Within r2SCAN+rVV10, a substrate-free ZrO2 film with a thickness of 8 cation layers, cut parallel to the (111) plane of the polar Pca21 crystal (polar c axis, coverage of 4 H2O per 46 Å² on each face) (remark: not checked against measurements) is found to have a mean bond length in cation layer 1 (counted from the polarization's positive face) of 2.133 Å, a mean bond length in cation layer 2 (counted from the polarization's positive face) of 2.136 Å, a mean bond length in cation layer 3 (counted from the polarization's positive face) of 2.137 Å, a mean bond length in cation layer 4 (counted from the polarization's positive face) of 2.138 Å, a mean bond length in cation layer 5 (counted from the polarization's positive face) of 2.138 Å and a mean bond length in cation layer 6 (counted from the polarization's positive face) of 2.138 Å.

Within r2SCAN+rVV10, a substrate-free HfO2 film with a thickness of 6 cation layers, cut parallel to the (010) plane of the polar Pca21 crystal (polar axis along c, 2 O replaced by NH on each surface per 26 Å² cell) (remark: not checked against measurements) is found to have a mean bond length in cation layer 1 (counted from the surface, mean of both faces) of 2.089 Å, a mean bond length in cation layer 2 (counted from the surface, mean of both faces) of 2.121 Å and a mean bond length in cation layer 3 (counted from the surface, mean of both faces) of 2.128 Å.

a vacuum-separated Hf0.5Zr0.5O2 (111) slab containing 5 cation layers and constructed from the monoclinic structure (space group P21/c) (alternate-plane Hf/Zr ordering, ε_biaxial = +3%, bare surfaces) was studied in r2SCAN+rVV10 (remark: not checked against measurements), where its mean bond length in cation layer 1 (counted from the surface, mean of both faces) equals 2.103 Å, its mean bond length in cation layer 2 (counted from the surface, mean of both faces) equals 2.147 Å and its mean bond length in cation layer 3 (counted from the surface, mean of both faces) equals 2.147 Å.